According to HSE06 ΔSCF on r2SCAN+rVV10 geometries, an N atom (in Cl3H2NTa; bonded to 2 H and Ta) of the adsorbed product of the step N-TaCl4* + NH3 → N-TaCl3(NH2)* + HCl (earlier: TaCl5 binds at N-H and loses Cl as HCl) on (0001)-oriented β-Si3N4 with surface concentrations of 6.0 × 10¹⁴ NH2/cm² and 6.0 × 10¹⁴ NH/cm² (coverage 0.67 × 10¹⁴ cm⁻²) (remark: its lab check passed, but had no case like this; the product may have lower forms) has a N 1s binding energy (referenced to the vacuum level of the adsorbate-free surface, calibrated to one measured line) of 401.51 eV and a XPS chemical shift of N 1s from the substrate component of 1.07 eV.

At the PBEsol ΔSCF on r2SCAN+rVV10 geometries level, an N atom (in Cl3H3MoN2; bonded to H, N and Mo) of the adsorbed product of the step O-MoCl4* + N2H4 → O-MoCl3(NHNH2)* + HCl (earlier: MoCl5 binds at O-H and loses Cl as HCl) on α-cristobalite SiO2(101) with 4.9 single silanols per nm² (coverage 0.61 per nm²) (remark: its lab check passed, but had no case like this; the product may have lower forms) shows a N 1s binding energy (referenced to the vacuum level of the adsorbate-free surface, calibrated to one measured line) of 405.78 eV.